Relaxed structures from a DFT study of an O vacancy near the interface of Al2O3 on Ge(001)

They can include metastable forms and reference structures, such as a clean host or a free molecule. Learned potentials proposed many of the starting structures, and made any amorphous part.

A periodic cell (Al104Ge192H8O179, charge -2), relaxed in HSE06:
483
Lattice="11.3521 11.3521 0 -11.3521 11.3521 0 0.9681 0.4424 29.8057" pbc="T T T"
O -2.846 8.718 0.08
Ge -9.08 13.434 0.294
Ge 4.999 10.518 0.408
Ge -6.438 10.566 0.481
Ge 4.365 15.591 0.501
Ge 4.777 4.835 0.617
Ge 2.044 13.32 0.551
Ge 7.445 12.732 0.662
Ge -3.957 12.791 0.675
Ge -4.67 18.013 0.705
Ge -1.688 20.917 0.709
Ge -0.805 4.695 0.833
Ge -3.92 7.427 0.825
Ge -0.83 16.205 0.752
Ge 1.001 17.897 0.824
Ge 0.946 6.432 0.925
Ge -1.521 9.702 0.878
Ge -8.206 11.651 1.85
Ge 0.358 2.798 1.861
Ge 5.838 8.66 1.866
Ge 3.318 11.611 1.896
Ge -5.446 14.336 1.887
Ge 5.945 14.259 1.91
Ge 0.262 14.385 1.949
Ge -5.561 8.784 1.982
Ge 3.022 17.1 1.961
Ge -2.689 17.153 2.002
Ge 0.092 19.823 2.021
Ge 2.988 5.707 2.063
Ge -2.556 5.801 2.096
Ge 0.181 8.451 2.106
Ge 8.748 11.333 2.126
Ge -2.634 11.427 2.177
Ge -9.683 10.065 3.192
Ge 1.714 10.095 3.242
Ge -6.928 7.247 3.341
Ge -1.131 1.501 3.356
Ge -4.068 4.379 3.378
Ge 4.382 7.297 3.358
Ge -6.832 12.923 3.404
Ge -1.107 12.887 3.397
Ge -4.042 15.692 3.401
Ge 1.662 4.195 3.459
Ge 7.277 9.935 3.454
Ge -4.066 10.004 3.537
Ge 4.589 12.927 3.486
Ge 1.715 15.664 3.477
Ge -1.313 18.542 3.527
Ge -1.239 7.2 3.631
Ge -2.6 2.922 4.766
Ge -5.467 5.834 4.785
Ge 5.882 5.84 4.762
Ge -8.35 8.659 4.755
Ge 3.026 8.682 4.821
Ge -11.054 11.442 4.765
Ge 0.32 11.466 4.79
Ge -2.589 14.292 4.817
Ge 0.212 17.101 4.825
Ge 0.266 5.707 4.855
Ge 8.704 8.624 4.942
Ge 5.94 11.429 4.863
Ge -5.446 11.508 4.862
Ge -8.223 14.27 4.903
Ge 3.121 14.286 4.903
Ge -2.639 8.642 4.975
Ge -1.19 4.327 6.239
Ge 4.522 4.411 6.245
Ge 1.64 7.209 6.243
Ge -6.891 10.052 6.205
Ge 7.366 12.871 6.249
Ge 1.626 18.567 6.217
Ge -1.151 21.421 6.236
Ge -4.058 7.19 6.305
Ge 7.291 7.183 6.292
Ge -1.141 10.083 6.258
Ge 4.481 10.054 6.257
Ge -9.666 12.842 6.263
Ge -3.99 12.884 6.272
Ge 1.697 12.863 6.288
Ge -1.177 15.7 6.257
Ge 4.519 15.758 6.26
Ge 0.249 2.938 7.659
Ge -2.582 5.767 7.668
Ge 3.098 5.814 7.666
Ge 0.235 8.626 7.68
Ge 5.901 8.644 7.686
Ge -5.469 8.659 7.665
Ge -8.25 11.444 7.688
Ge -2.557 11.488 7.696
Ge 3.11 11.455 7.71
Ge 8.8 11.481 7.683
Ge -5.411 14.334 7.67
Ge 0.249 14.303 7.678
Ge 5.941 14.311 7.663
Ge -2.588 17.128 7.676
Ge 3.074 17.167 7.656
Ge 0.229 19.979 7.668
Ge 1.671 4.381 9.078
Ge -1.182 7.203 9.111
Ge 4.497 7.231 9.099
Ge 1.668 10.04 9.085
Ge -4.006 10.058 9.088
Ge 7.355 10.06 9.093
Ge -6.824 12.89 9.093
Ge -1.149 12.904 9.121
Ge 4.531 12.894 9.112
Ge 10.206 12.899 9.108
Ge -3.977 15.716 9.102
Ge 1.672 15.736 9.094
Ge 7.374 15.709 9.087
Ge -1.179 18.557 9.111
Ge 4.487 18.587 9.078
Ge 1.667 21.389 9.074
Ge 5.955 17.171 10.446
Ge 3.071 2.935 10.509
Ge 0.281 5.808 10.538
Ge 5.961 5.82 10.468
Ge -2.598 8.638 10.53
Ge 3.07 8.636 10.509
Ge 8.758 8.636 10.536
Ge -5.372 11.511 10.542
Ge 0.294 11.486 10.503
Ge 5.985 11.506 10.549
Ge 11.65 11.487 10.491
Ge -2.57 14.311 10.545
Ge 3.069 14.287 10.521
Ge 8.785 14.309 10.53
Ge 0.273 17.16 10.546
Ge 3.068 19.986 10.5
Ge 4.539 4.389 11.824
Ge 4.543 15.743 11.817
Ge -1.113 4.343 11.94
Ge -4.031 7.208 11.945
Ge -6.864 10.074 11.869
Ge -1.146 10.103 11.885
Ge 4.489 10.072 11.877
Ge 10.215 10.105 11.873
Ge 1.67 1.519 11.996
Ge 7.327 7.207 11.963
Ge 1.678 7.263 11.987
Ge -3.936 12.905 12.022
Ge 1.668 12.868 12.008
Ge 7.423 12.908 12.013
Ge -1.118 15.695 11.957
Ge 1.68 18.614 11.979
Ge -2.53 5.789 13.31
Ge 3.17 5.777 13.274
Ge -5.503 8.663 13.303
Ge 5.848 8.664 13.313
Ge -5.427 14.405 13.316
Ge 5.932 14.408 13.305
Ge -2.534 17.134 13.336
Ge 3.168 17.124 13.263
Ge 0.261 8.776 13.369
Ge -8.226 11.433 13.394
Ge 3.131 11.433 13.404
Ge -2.416 11.502 13.426
Ge 8.948 11.506 13.408
Ge 0.265 20.128 13.354
Ge 0.2 2.879 13.457
Ge 0.198 14.227 13.468
Ge -4.021 10.091 14.608
Ge 7.345 10.101 14.586
Ge 1.787 4.324 14.658
Ge -1.179 7.316 14.689
Ge -6.715 12.855 14.718
Ge 4.654 12.855 14.716
Ge 1.796 15.669 14.656
Ge -1.17 18.678 14.681
Ge 4.476 7.202 14.781
Ge -3.913 15.687 14.793
Ge 7.461 15.689 14.765
Ge 4.477 18.55 14.76
Ge 1.651 10.152 14.938
Ge 1.642 21.508 14.924
Ge -1.226 12.976 15.148
Ge 10.13 12.975 15.132
Ge 0.412 17.26 15.834
Ge 0.404 5.904 15.854
Ge -5.077 6.064 16.011
Ge 6.282 6.085 16.037
Ge -2.805 8.587 16.045
Ge 8.544 8.589 16.025
Ge -4.919 11.854 15.98
Ge 6.459 11.858 15.972
Ge -8.251 14.152 16.113
Ge 3.12 14.152 16.112
Ge 2.795 8.364 16.191
Ge 2.794 19.717 16.159
Ge -3.42 13.828 16.378
Ge 7.956 13.848 16.365
Ge 0.587 0.455 16.577
O 7.506 7.24 16.65
Ge 0.592 11.802 16.584
O -3.881 7.25 16.693
O 1.49 7.081 16.835
O 1.509 18.427 16.819
H -0.309 5.218 17.034
H -0.305 16.581 17.016
O 1.783 1.917 17.104
O 1.795 13.267 17.1
H 5.911 11.413 17.307
O 6.456 14.606 17.346
O -2.235 9.494 17.391
O 9.085 9.505 17.373
H -5.446 11.481 17.352
O -4.959 14.496 17.378
O -7.735 9.106 17.471
O 3.6 9.076 17.524
O 3.594 3.56 17.647
O 3.611 14.905 17.649
O 5.771 17.236 17.731
O 5.805 5.876 17.769
O -2.623 13.684 18.047
O 8.77 13.744 18.023
O 0.379 11.013 18.099
O 0.377 22.355 18.081
O 6.457 9.107 18.237
O -4.855 9.163 18.221
Al -6.077 15.58 18.408
Al 5.276 15.599 18.406
Al 1.885 3.184 18.594
Al 1.021 6.79 18.609
Al -4.727 7.364 18.568
Al 1.883 14.513 18.581
Al 1.02 18.124 18.586
Al 6.555 7.347 18.695
Al -6.552 9.175 18.704
O 1.731 5.134 18.841
Al 4.773 9.154 18.778
O 1.726 16.459 18.807
Al 7.132 13.853 18.942
O 0.104 3.108 18.978
Al -2.961 9.367 19.005
Al 8.363 9.364 18.986
Al -4.276 13.75 18.976
O 0.097 14.425 18.971
O 5.865 12.701 19.05
O 1.302 8.35 19.21
O -5.523 12.595 19.205
O 1.289 19.694 19.181
O -0.564 6.238 19.345
O -0.567 17.562 19.321
O -3.182 7.584 19.413
Al 0.394 9.806 19.412
O -3.197 18.923 19.419
Al 0.365 21.148 19.39
Al -1.448 13.576 19.522
Al 9.92 13.617 19.544
O -6.262 7.688 19.602
O 5.052 7.703 19.727
O -4.731 15.284 19.721
O 6.638 15.359 19.722
O 4.389 4.774 19.834
O -1.266 20.509 19.812
O -1.248 9.174 19.852
O -6.883 10.394 19.939
O 4.506 10.482 19.91
O 4.392 16.119 19.85
Al -0.09 4.618 20.042
O 7.748 10.706 19.973
Al -0.117 15.938 20.025
O -3.607 10.649 20.059
Al 6.079 11.392 20.085
O 2.511 3.034 20.246
Al -5.298 11.274 20.223
O 2.518 14.387 20.24
O -3.2 13.229 20.335
O 8.179 13.335 20.314
Al 2.735 16.299 20.336
Al -1.516 18.792 20.314
Al 2.752 4.973 20.374
Al -1.521 7.449 20.36
O -1.037 12.056 20.545
O 10.293 12.098 20.554
O -1.52 3.795 20.689
O 1.424 10.728 20.714
O -1.543 15.082 20.665
O 1.368 22.059 20.709
Al -8.246 10.478 21.104
Al 3.183 10.529 21.132
Al -5.701 15.763 21.129
Al 5.667 15.789 21.147
O 2.998 17.938 21.096
O 3.02 6.587 21.191
O 1.106 4.999 21.301
Al -2.755 11.654 21.341
Al 8.476 11.757 21.34
O 1.087 16.342 21.274
Al 4.569 18.867 21.298
Al 4.577 7.543 21.52
Al -2.894 14.451 21.594
Al 8.476 14.529 21.612
O 5.731 6.093 21.688
Al 0.315 11.808 21.655
Al 11.624 11.817 21.675
O 5.682 17.482 21.716
O -0.12 18.77 21.708
O -2.533 6.981 21.845
O -0.147 7.381 21.752
O 6.45 11.857 21.772
O -2.475 18.266 21.79
Al 2.732 2.39 21.881
Al 2.773 13.754 21.879
Al 1.439 17.982 21.929
Al 1.443 6.63 21.982
O 6.412 8.479 22.02
O -7.818 8.999 22.027
O -5.075 11.505 21.996
O -7.886 12.006 22.021
O 3.559 12.084 21.98
O -6.744 14.616 22.042
O -5.082 8.5 22.123
O 3.617 9.114 22.081
O 4.661 14.625 22.091
Al 7.172 6.919 22.212
Al -4.24 6.97 22.297
O 1.026 13.247 22.343
O -4.04 15.542 22.298
O 7.319 15.614 22.336
O 0.998 1.903 22.361
O 8.577 10.389 22.62
O -2.481 13.008 22.559
O 8.882 13.09 22.572
O -2.83 10.331 22.671
Al 5.117 12.128 22.901
Al 6.935 9.783 23.037
Al -1.241 18.457 23.041
Al -1.269 7.091 23.09
Al -4.575 9.867 23.113
Al -6.43 11.943 23.062
O -0.066 10.911 23.152
O 11.323 10.919 23.19
O 2.619 3.258 23.501
O 2.625 14.633 23.489
O 1.721 6.705 23.645
O 5.378 10.512 23.573
O 1.736 18.049 23.593
Al -7.491 9.075 23.791
Al -7.012 14.786 23.777
Al 4.344 14.811 23.833
O 4.535 7.536 23.872
Al 4.107 9.24 23.899
O -6.222 10.374 23.872
O -3.882 17.751 23.888
O -3.923 6.446 23.971
Al -1.569 10.25 23.958
Al 9.813 10.258 23.966
Al -4.206 15.927 24.043
Al 0.958 2.697 24.116
Al 0.953 14.054 24.06
Al 7.149 15.949 24.107
O -1.326 8.463 24.188
O -0.933 17.132 24.217
O -1.319 19.804 24.162
O -0.925 5.79 24.295
O -6.496 13.169 24.314
Al -2.444 13.181 24.273
O 4.857 13.17 24.319
Al 8.918 13.21 24.295
O -1.024 14.248 24.413
O -6.019 16.118 24.439
O 4.443 18.945 24.392
O -1.001 2.914 24.475
Al 1.069 10.937 24.548
O -3.948 14.107 24.507
O 7.404 14.129 24.538
O 5.337 16.132 24.539
O 2.611 10.074 24.608
Al 1.077 22.308 24.626
O 7.299 9.067 24.694
O -8.745 10.03 24.669
Al 0.8 17.28 24.736
Al 0.819 5.922 24.794
O -4.209 9.122 24.843
O -2.309 11.558 24.975
O 9.038 11.566 24.965
O 1.375 1.267 25.131
Al 4.868 6.41 25.128
O 1.36 12.601 25.072
O 0.976 4.245 25.25
O 0.902 15.591 25.183
Al 7.706 7.413 25.313
Al -1.385 4.402 25.448
Al -3.709 7.476 25.39
Al -1.4 15.752 25.367
Al 4.901 17.693 25.453
O -0.109 10.084 25.578
O -3.184 16.057 25.631
O -0.137 21.418 25.583
O -3.167 4.702 25.689
O 4.825 9.503 25.838
Al -0.635 8.279 25.944
Al 6.482 9.964 26.021
Al -0.665 19.597 25.956
Al -6.172 12.829 26.062
Al 5.196 12.796 26.056
O 0.668 18.336 26.143
O 6.246 6.905 26.247
O 0.71 7.051 26.169
O -4.764 11.74 26.173
O 6.603 11.717 26.163
Al -4.021 14.575 26.246
Al -4.941 9.982 26.273
Al 3.256 10.17 26.308
Al 7.332 14.568 26.302
O 3.685 6.051 26.409
O -2.3 7.642 26.416
Al -8.11 10.156 26.4
O -2.309 18.93 26.409
O -5.013 6.88 26.477
O -7.603 11.936 26.486
O 3.763 11.911 26.581
Al 8.419 11.649 26.712
Al -2.955 11.668 26.701
O 2.772 14.446 26.687
O 3.764 17.222 26.728
O 2.904 3.155 26.825
Al 2.132 12.8 26.808
O -2.819 13.493 26.834
O 8.578 13.493 26.833
O 5.706 14.29 26.812
O -5.652 14.36 26.775
Al -9.141 12.826 26.946
Al 1.032 3.885 27.04
O -6.474 9.602 26.96
Al 0.899 15.191 26.957
O -0.909 15.411 27.027
O 2.765 19.849 26.984
O -0.821 4.103 27.091
O 2.811 8.649 27.156
O 7.872 9.902 27.223
O 1.694 22.296 27.235
Al 2.172 6.907 27.259
O -3.438 9.965 27.313
O 1.674 11.003 27.253
Al 2.128 18.192 27.281
Al -0.106 10.593 27.423
Al -0.097 21.889 27.439
O 0.63 2.221 27.537
Al 3.706 4.573 27.492
O 0.565 13.528 27.491
O -0.66 8.935 27.648
O 10 11.744 27.559
O -1.385 11.754 27.562
Al 3.427 15.717 27.645
O -0.699 20.24 27.641
Al -1.233 13.631 27.75
Al 10.178 13.636 27.759
O 1.955 5.173 27.874
O 1.752 16.443 27.862
Al 6.047 6.876 28.009
Al 8.902 8.614 28.027
Al -2.385 8.668 27.953
Al -4.984 6.819 28.286
Al 3.845 19.95 28.468
O 5.242 5.287 28.578
O 7.719 7.285 28.682
O 5.142 8.065 28.816
Al 3.546 8.617 28.782
H 5.438 10.57 28.848
O -3.381 7.462 28.894
H -5.81 10.465 28.922
O -8.743 12.651 28.912
O 6.205 16.545 28.898
Al -9.267 11.006 29.029
Al 2.042 11.108 29.029
O 2.55 12.757 29.005
O 2.509 18.656 28.991
O 2.358 7.339 29.071
O -6.135 7.773 29.077
H -0.32 5.025 29.2
H -0.359 16.318 29.163
O 0.344 10.815 29.311
O 0.369 22.087 29.286
O -1.852 13.946 29.384
O 9.535 13.934 29.392
O 3.929 15.125 29.386
O -8.097 9.89 29.491
O 3.139 10.01 29.691
O -4.13 12.092 29.732
O 7.243 12.09 29.653
O 9.283 9.148 29.777
